First-principles data

Within r²SCAN, L10 NiCu (P4/mmm) is found to have a T_vis of a 10 nm film of 26 %, a hyperbolic bandwidth of 0.00 eV and an average imaginary part of the interband relative permittivity (800–2500 nm) of 30.